Simulation summary

formula; space group; system; theory; remark; result
WOCl4; I4, tetragonal; vanadium substitutional on W, 1/5 substitution; HSE06; doubtful: it includes the strain energy of another functional's geometry; substitution energy 1.08 eV
Li2ZnGeO4; Pmn21; (110) surface, 8.2 Å film; HSE06; -; IP 7.05 eV